Computed values

Within GGA-PBEsol, rhombohedral Si5C3 [R3m, no. 160] (+2% strain along [0001], no Poisson relaxation) is found to have a density of states within about 0.2 eV of the Fermi energy of 0.240 states/eV per atom, a strain energy Es of 5.173 meV atom⁻¹ and a σ (uniaxial, tension positive) of 6.108 GPa.